DFT results

Formula; Space group; System; Functional; Result
K8Al2O7; P2_1/c, monoclinic; temperature: 300; Boltzmann equation in r2SCAN; mean ratio of phonon line width to phonon frequency at 300 K (DFT-BTE, r2SCAN) 8.32 %
Pb4Te2SeS; R-3m, rhombohedral; temperature: 300; Boltzmann equation in r2SCAN+rVV10; mean ratio of phonon line width to phonon frequency at 300 K (DFT-BTE, r2SCAN) 8.59 %
MnGe3O8; Cmmm, orthorhombic; temperature: 300; Boltzmann equation in r2SCAN; "mean ratio of phonon line width to phonon frequency at 300 K (DFT-BTE, r2SCAN) 0.83 %; coherence fraction κC/(κP + κC) at 300 K from r2SCAN BTE calculations 1.30 %"
AgAuInAlTe4; I-4; temperature: 300; Boltzmann equation in r2SCAN+rVV10; mean ratio of phonon line width to phonon frequency at 300 K (DFT-BTE, r2SCAN) 10.00 %
Cs2BiVO4(O2); P212121; -; Boltzmann equation in r2SCAN; mean ratio of phonon line width to phonon frequency at 300 K (DFT-BTE, r2SCAN) 10.90 %
MoGe2; P6_222, hexagonal; temperature: 300; Boltzmann equation in r2SCAN; "mean ratio of phonon line width to phonon frequency at 300 K (DFT-BTE, r2SCAN) 0.91 %; coherence fraction κC/(κP + κC) at 300 K from r2SCAN BTE calculations 4.80 %"
Si41C39; P-4; temperature: 300; Boltzmann equation in r2SCAN; mean ratio of phonon line width to phonon frequency at 300 K (DFT-BTE, r2SCAN) 0.15 %
Gd2Si2O7; C2/m, monoclinic; temperature: 300; Boltzmann equation in r2SCAN; "mean ratio of phonon line width to phonon frequency at 300 K (DFT-BTE, r2SCAN) 2.10 %; coherence fraction κC/(κP + κC) at 300 K from r2SCAN BTE calculations 4.33 %"